Task: estimate the DFT-PBEsol result for the (010) surface of Hf2TaNbO8 (space group Cmm2) (10.2 Å film) (remark: doubtful: a label or description may not fit the structure that was computed).
Answer: work function 3.63 eV

Task: estimate the MS-PBEl result for La1 Sb6 Y5 (space group C2/m, monoclinic).
Answer: computed band gap 0.00 eV

Task: estimate the DFT-HSE06 result for a (100)-oriented surface of Ge1 Ni5 (space group Cmmm, orthorhombic) (film thickness 7.1 Å) (remark: doubtful: it includes the strain energy of another functional's geometry).
Answer: surface energy 1.78 J/m2

Q: What does DFT-r2SCAN give for Ba4MgCuGe4O14 (space group P-4)?
A: The density is 4.873 g/cm³, the mean distance to the nearest neighbour is 1.922 Å, the lattice constant a is 8.451 Å, the lattice constant c is 5.494 Å, the mean distance from Cu to its 4 nearest neighbours is 1.947 Å and the mean distance from Mg to its 4 nearest neighbours is 1.959 Å.